Task: estimate the PBEsol result for the (010) surface of TiCoSi in Pnma (3.7 Å film).
Answer: density of states within about 0.2 eV of the Fermi level 0.894 states/eV per atom